compound, system, method, remark, result
added Sn atom in a-W36Si14N50, "inserted into the largest voids, then relaxed, average over sites", PBEsol on r2SCAN geometries, the same calculation in r2SCAN missed its lab check; a learned potential made the glass; other atoms move most in some hops; some hops don't start from their lowest state; single hops understate the barrier to diffusion, lowest single-hop migration barrier 2.17 eV
intermediate in the aqueous cleavage of the Si-H bond of Si(SiH3)3-H (a cluster model of silicon) by F⁻, "1 further explicit water, etchant at 1 mol/L, associative path; at this point: adduct", B3LYP-D4/C-PCM, -, "Si(central)–H(leaving) bond length 1.494 Å; internuclear separation R(Si–F) of the new bond 1.871 Å; ∠(new bond, bond to LG) 87 °"